According to optB86b-vdW on r2SCAN geometries, Ni impurity in gold (Au) (space group Fm3̄m) (remark: the same calculation in r2SCAN missed its lab check on differences between solutes) has an equilibrium activation energy for diffusion by the vacancy mechanism, relative to its most stable site of 1.41 eV.